Calculated properties

r2SCAN+U gives FrHMnO10P3 [C2] a shortest H–O bond length of 1.20 Å, a shortest P–O bond length of 1.49 Å, a shortest Mn–O bond length of 1.92 Å and a shortest Fr–O bond length of 3.17 Å.

r2SCAN+rVV10 gives Sr5LaSe6 [C2/m] a shortest La–Se bond length of 3.06 Å and a shortest Sr–Se bond length of 3.10 Å.